We ran PBEsol on CoAg intermetallic (space group Pm-3m) and found that its max. atomic spin moment ms is 1.655 Bohr magnetons. When the zirconium tungsten oxide ZrWO5 (space group Amm2) is calculated with r²SCAN (remark: doubtful: it includes the strain energy of another functional's geometry), the formation energy is -2.80 eV/atom. We ran PBEsol on Co2Pt2SiGe (space group P-6m2) and found that its calculated band-gap energy is 0.00 eV. When a nanosheet of chromium molybdenum oxide CrMoO6 (+1% equibiaxial in-plane strain) is calculated with PBEsol (remark: doubtful), the E_vac − E_CBM is 7.48 eV.